DFT results

PBEsol on r²SCAN+rVV10 geometries predicts that a free-standing (111) film of 5 cation layers cut from rhombohedral (R3) HfO2 (indexed on a 5.1 × 5.1 × 5.1 Å cell, at +1.5% biaxial strain, bare, faces named by its polarization as cut) (remark: not checked against measurements) has a bulk energy change from the unstrained monoclinic (P21/c) phase to the parent crystal at the slab's strain of 209.7 meV per cation.